[DD-PBE0 on HSE06 geometries] 3C-SiC in F-43m, vacancy of Si, 3C polytype, charge -1, spin 3/2, about Td symmetry, nucleus: C with 4 Si at 1.88 to 1.91 Å, 2.96 Å from the atom with the most spin, mean of 12 alike: A_iso(¹³C) = 4.70 MHz, dipolar part of the ¹³C hyperfine interaction, (A∥ − A_iso)/2 = 1.24 MHz, spin-up minus spin-down electron count in the atom's Voronoi cell = 0.033 electrons